- Zn substituting for Ir at the Σ3 (112)[1-10] symmetric tilt grain boundary in CsCl-type IrAl, one solute atom per 0.88 nm²: DFT-r2SCAN (remark: not checked against measurements) segregation energy from a substitutional site in bulk IrAl (negative if bound) (most stable site) -0.87 eV